- Si(111) slab with F surface coverage of 19.5 atoms per square nanometre, built from the bare (2×2) surface with adatoms and rest atoms, periodic surface cell, 1.53 nm² in area: r2SCAN+rVV10 (remark: a rebuilt layer, which a real surface needn't reach) number of broken back bonds per cell 23
- GaN(10-10) with one OH on each top Ga and one H on each top N, after 2.0 OH per nm² are replaced by Br, periodic surface cell, 0.99 nm² in area: r2SCAN+rVV10 number of broken back bonds per cell 0
- reconstructed clean β-Si3N4(0001) surface after adsorption of 4.0 H/nm², periodic surface cell, 1.50 nm² in area: r2SCAN+rVV10 number of broken back bonds per cell 0
- reorganized form of the bare monoclinic ZrO2 (001) facet after HBr adsorption to a coverage of 2.8 nm⁻², periodic surface cell, 1.07 nm² in area: r2SCAN+rVV10 (remark: a rebuilt layer, which a real surface needn't reach) number of broken back bonds per cell 1
- initially bare tetragonal SrTiO3(001), TiO2-ended, after adsorbing 9.9 HCl per nm², 1.21 nm² cell: r2SCAN+rVV10 (remark: a rebuilt layer, which a real surface needn't reach) number of broken back bonds per cell 13
- initially bare Cu(100), after adsorbing 1.0 F per nm², 1.01 nm² cell: r2SCAN+rVV10 number of broken back bonds per cell 0
- initially bare Ir(100), after adsorbing 6.8 Cl per nm², 1.18 nm² cell: r2SCAN+rVV10 number of broken back bonds per cell 0
- Cl-passivated Ge(111), one Cl per top Ge, with 7.2 nm⁻² O added by adsorption, periodic surface cell, 1.25 nm² in area: r2SCAN+rVV10 (remark: a rebuilt layer, which a real surface needn't reach) number of broken back bonds per cell 9
- initially bare Rh(111), after adsorbing 12.1 Br per nm², 0.75 nm² cell: r2SCAN+rVV10 (remark: a rebuilt layer, which a real surface needn't reach; r2SCAN+rVV10's magnetism here may be an artefact) number of broken back bonds per cell 9
- O-covered Ag(111) at a coverage of 3.5 O atoms/nm², starting from the clean surface, periodic surface cell, 0.86 nm² in area: r2SCAN+rVV10 number of broken back bonds per cell 0
- F-adsorbed GaAs(110) (θ = 3.0 F/nm², initially adsorbate-free surface), periodic surface cell, 1.35 nm² in area: r2SCAN+rVV10 (remark: a rebuilt layer, which a real surface needn't reach) number of broken back bonds per cell 4
- initially bare α-MoO3(010), after adsorbing 1.5 HBr per nm², 1.29 nm² cell: r2SCAN+rVV10 (remark: the slab may be too thin) number of broken back bonds per cell 0